DFT results

Task: estimate the r2SCAN result for interstitial Pt in 3C-SiC (F-43m) (charge +2).
Answer: on-site IFC of Pt (softest axis) 16.1 eV/Å², on-site IFC of Pt (intermediate axis) 31.8 eV/Å² and maximum principal value of the onsite force-constant tensor Φ_ii of the platinum atom 39.9 eV/Å²